Computed values

Formula; Space group; Functional; Remark; Formation energy [eV/atom]
orthorhombic GaVO₄; #65; MS2; doubtful: it includes the strain energy of another functional's geometry; -2.00
trigonal VPt₄Si₅; #156; PET-OMat-S (machine-learned potential); -; -0.48